AlB2 (P6/mmm)
functional: PBEsol + Boltzmann transport
remark: the same calculation in r2SCAN missed its lab check
electron mean free path λ along a at 295 K, from the ρλ product and the phonon-limited resistivity: 29.2 nm
c-axis electron mean free path at 295 K, ρλ/ρph: 21.0 nm
current-weighted average electronic mean free path in the a direction at 295 K: 31.9 nm
current-weighted average electronic mean free path in the c direction at 295 K: 26.2 nm

CsCl-type ruthenium monosilicide
functional: PBEsol + Boltzmann transport
remark: the same calculation in r2SCAN missed its lab check
electron mean free path at 295 K, ρλ/ρph: 40.3 nm
current-weighted electron mean free path at 295 K: 45.1 nm